crystal & system & functional & remark & result \\
\hline
bare InP(110) & etch step *In + *PH2 + HBr(g) → *In-Br + PH3(g) (HBr turning PH2 into PH3; once the site has reacted with 2 HBr), 1.47 nm² cell & r2SCAN+rVV10 & the reference surface relaxed to a lower form & new In–Br bond length in the product 2.49 Å \\
bixbyite In$_{2}$O$_{3}$(111), hydroxylated, bridging OH at 3.4 per nm² & etch step *In + *OH + HBr(g) → *In-Br + H2O(g) (HBr turning OH into H2O), simulation box with 1.78 nm² in-plane area & r2SCAN+rVV10 & - & new In-Br bond length in the product 2.97 Å \\